Computed values

When a neutral vacant Ba site (site 1 of 2) in Ba<sub>6</sub>IrPtAu<sub>2</sub> (R3) (30-site supercell) is calculated with GGA-PBEsol, the density of states within about 0.4 eV of the Fermi energy is 0.639 states/eV per atom.
When a neutral vacant Ba site (site 2 of 2) in Ba<sub>2</sub>NiCu (R3m) (28-site supercell) is calculated with r²SCAN, the density of states within about 0.4 eV of the Fermi energy is 0.783 states/eV per atom.
We ran r²SCAN on Co<sub>2</sub>Pd<sub>4</sub>NiPt (Pm) and found that its density of states within about 0.4 eV of the Fermi energy is 0.951 states/eV per atom, its near-E<sub>F</sub> spin polarization is -54.92 % and its maximum local spin moment is 2.130 μB.
We ran HISS on Gd at the La position in LaIrAl<sub>3</sub> (I4mm) (sublattice concentration 1/5) and found that its density of states within about 0.4 eV of the Fermi energy is 0.465 states/eV per atom, its near-E<sub>F</sub> spin polarization is 0.66 %, its M<sub>tot</sub> per cell is 7.364 μB and its maximum local spin moment is 7.156 μB.